4H-carborundum, substitutional arsenic impurity at the silicon site complexed with a substitutional scandium impurity at the silicon site, 4H polytype, charge +1, spin 1/2, on the hexagonal site of Si and the quasi-cubic site of Si, about Cs symmetry, nucleus: Sc with 5 C at 2.09 to 2.89 Å, part of the defect, 2.16 Å from the atom with the most spin
functional: r2SCAN on HSE06 geometries
remark: transition-metal guests' couplings missed their lab check
⁴⁵Sc isotropic hfc constant: 68.2 MHz
⁴⁵Sc dipolar hyperfine coupling constant T (A_∥ = a_iso + 2T): 30.7 MHz

ordered Hf0.5Zr0.5O2 (space group #7), substitutional scandium impurity at the hafnium site complexed with a substitutional tungsten impurity at the hafnium site, polar orthorhombic phase, Hf and Zr in alternate (001) planes, charge 0, spin 1/2, about C1 symmetry, nucleus: Sc with 7 O at 2.06 to 2.49 Å, part of the defect, 3.57 Å from the atom with the most spin
functional: PBEsol on HSE06 geometries
remark: transition-metal guests' couplings missed their lab check
⁴⁵Sc isotropic hfc constant: -0.56 MHz
⁴⁵Sc dipolar hyperfine coupling constant T (A_∥ = a_iso + 2T): 0.34 MHz

monoclinic zirconium(IV) oxide (space group #14), substitutional chlorine impurity at the oxygen site complexed with a substitutional scandium impurity at the zirconium site, charge -1, spin 1/2, on the O site with 3 Zr at a mean 2.09 Å, about C1 symmetry, nucleus: Sc with 6 O at 2.03 to 2.61 Å and 1 Cl at 2.40 Å, part of the defect, 4.63 Å from the atom with the most spin
functional: PBEsol on HSE06 geometries
remark: transition-metal guests' couplings missed their lab check
⁴⁵Sc isotropic hfc constant: 0.68 MHz
⁴⁵Sc dipolar hyperfine coupling constant T (A_∥ = a_iso + 2T): 0.20 MHz

monoclinic hafnium(IV) oxide, substitutional niobium impurity at the hafnium site complexed with a substitutional scandium impurity at the hafnium site, charge +1, spin 1/2, about C1 symmetry, nucleus: Sc with 7 O at 2.12 to 2.28 Å, part of the defect, 2.19 Å from the atom with the most spin
functional: PBEsol on HSE06 geometries
remark: transition-metal guests' couplings missed their lab check
⁴⁵Sc isotropic hfc constant: -8.20 MHz
⁴⁵Sc dipolar hyperfine coupling constant T (A_∥ = a_iso + 2T): 0.26 MHz